According to rVV10, a 2D sheet of SrHfSe₆ has a calculated band gap of 0.00 eV.
At the DFT-PBE level, the (010) face of TiNbB₂ in #38 (film 4.9 angstroms in thickness) shows a calculated band gap of 0.00 eV.
According to LAK, the (100) surface of ZrGeTe in P4/nmm (15.5 Å film) (remark: doubtful: it includes the strain energy of another functional's geometry) has a surface formation energy of 1.03 J/m^2.
At the optB88-vdW level, the (11-20) face of sudburyite (palladium antimonide) (film 6.1 angstroms in thickness) shows a work function φ of 4.63 eV.
According to PET-OMAD-S (machine-learned potential), the point defect P(Se) in Pb₃SSe₂ in #139 (on 1 of 10 sublattice sites) has a substitution energy of 1.35 eV.
At the DFT-PBE level, the (11-20) surface of Ge3Si in P3m1 (12.0 Å film, hydrogen-capped) shows a surface energy referenced to the bulk and molecular H₂ of 0.298 J/m^2.
According to PET-OMAD-S+D3(BJ) (machine-learned potential), ZrSeS₂ in #6 has an average volume per atom of 20.2 Å³ per atom.
According to DFT-PBEsol, Sc₆Al₃InN₁₀ in #6 has a calculated band gap of 0.66 eV.
At the PET-MAD-S 1.6 (machine-learned potential) level, the (001) face of Cd₃SSe₂ in #71 (film 17.7 angstroms in thickness) shows a surface formation energy of 0.59 J/m^2.
At the DFT-PBEsol level, the (010) face of Ru₂PtNi in #8 (film 5.3 angstroms in thickness) shows a surface formation energy of 2.87 J/m^2.
At the DFT (r2SCAN) level, the (100) face of NiFe in #59 (film 6.3 angstroms in thickness) shows a work function φ of 4.04 eV.
At the PW91 level, the neutral point defect In(Ga) (site 3 of 3) in ordered In₀.₄Ga₀.₆As in #8 (pure-element reservoirs, 40-atom supercell) (remark: doubtful: it includes the strain energy of another functional's geometry) shows a formation energy E_f of 0.46 eV.